lithium indium disulfide (LiInS2) (space group Pna2_1, No. 33) | r²SCAN | compression modulus: 40 GPa
Hf2Nb2N3 (space group R-3m, No. 166), spin polarisation off | r²SCAN | compression modulus: 260 GPa
magnesium metasilicate (MgSiO3) (space group Pnma, No. 62) | GGA-PBE | compression modulus: 229 GPa [measured: bulk modulus = 245 GPa (orthorhombic perovskite, Brillouin spectroscopy)]
NaAg2TaO4 (space group P2/c) | r²SCAN | compression modulus: 77 GPa
GeSi2P4 (space group I-4, No. 82) | r²SCAN | compression modulus: 67 GPa
LiB4N4 (space group P-6m2) | GGA-PBE | compression modulus: 132 GPa
LiSeO3F (space group P1, No. 1) | r²SCAN | compression modulus: 6 GPa
Pd2AgCd (space group I4/mmm, No. 139) | r²SCAN | compression modulus: 133 GPa
Ti2ZnN MAX phase | GGA-PBE | compression modulus: 140 GPa
HoRu3B2 (space group P6/mmm, No. 191) | GGA-PBE | compression modulus: 226 GPa
strontium metaborate (SrB2O4) (space group C2/c, No. 15) | r²SCAN+rVV10 | compression modulus: 78 GPa
trinickel tellurate (Ni3TeO6) (space group R3, No. 146) | r²SCAN+U | compression modulus: 182 GPa
Pd3Bi2 (space group Pmmn, No. 59) | r²SCAN | compression modulus: 110 GPa
Ni2SiO4 (space group Fd-3m) | r²SCAN+U | compression modulus: 224 GPa [measured: bulk modulus = 214 GPa (spinel (γ), 298 K, isothermal, K0' set to 4.0, X-ray diffraction)]
LiEuScTe3 (space group Cmcm, No. 63) | r²SCAN+rVV10 | compression modulus: 43 GPa
HfCoAs (space group Pnma, No. 62) | r²SCAN | compression modulus: 194 GPa